Calculated properties

Within PBEsol, O2SbY2 (I4/mmm) is found to have a volume of 19.1 Å³/atom.

Within r2SCAN, the (101) surface of orthorhombic PtSi is found to have a surface energy of 1.39 J/m2.

As measured, NaSbSe2 (Fm-3m) has a band gap of 1.3 eV (298 K, approximate). Within HSE06, NaSbSe2 (C2/c) is found to have a theoretical band gap of 0.84 eV.

Within r2SCAN, NiRe3 (P63/mmc) is found to have a density of 18.89 g/cm³, an energy above competing phases of -102 meV/atom, a cohesive energy of 6.94 eV/atom and a states at Fermi level of 0.34 per eV per atom.

AcH2 (Fm-3m) was studied in r2SCAN, where its product of λ and the phonons' mean square energy in r2SCAN equals 656 meV² and its logarithmic mean energy of the phonons that couple in r2SCAN equals 17.1 meV.

AgCu2S4Ta (P-42m) was studied in r2SCAN+rVV10, where its volume equals 22.3 Å³/atom.

ordered Mg0.75Cd0.25S (P-43m) was studied in AMSET (r2SCAN's bands fitted to HSE06's, with spin-orbit coupling), where its Seebeck coefficient with 10¹⁹ holes per cm³ at 300 K by AMSET equals 447 μV/K and its rate at which polar phonons scatter holes in the pure crystal at 300 K equals 110.3 per ps.

AlAu2Zr (Fm-3m) was studied in r2SCAN, where its magnetic moment equals 0.00 μB/atom.

AgCdP2Y (P3m1) was studied in BEEF-vdW, where its magnetic moment equals 0.00 μB/atom.

Li2MgSiS4 (Pmn21) was studied in r2SCAN, where its magnetic moment equals 0.00 μB/atom.

Within r2SCAN, AlNbO6Sr2 (Fm-3m) is found to have a magnetic moment of 0.00 μB/atom.

Within r2SCAN+rVV10, KSbZn (P63/mmc) is found to have a lowest optical vibration of 42 cm⁻¹, a highest vibration at Γ, with the longitudinal shift of 229 cm⁻¹ and a frequency of K in step with its own copies of 106.9 cm⁻¹.

Within r2SCAN+rVV10, rock-salt AsSn (Fm-3m) is found to have a density of 6.85 g/cm³, an energy above competing phases of -8 meV/atom, a cohesive energy of 3.35 eV/atom and a states at Fermi level of 0.30 per eV per atom.

Within r2SCAN with independent particles and r2SCAN's gap, at 589 nm, K3CoF6 (Fm-3m) (gap: own, wavelength: 589, thickness: 500) is found to have a refractive index at 589 nm, if that lies below the direct gap of 1.55 and a birefringence at 589 nm, if that lies below the direct gap of 0.000.

Within r2SCAN+rVV10, RbLaSe2 (R-3m) is found to have a formation energy of -2.09 eV/atom.

half-Heusler RhSbTh was studied in HSE06+D3, where its theoretical least direct gap equals 1.71 eV, its density equals 10.66 g/cm³ and its energy above competing phases equals -109 meV/atom.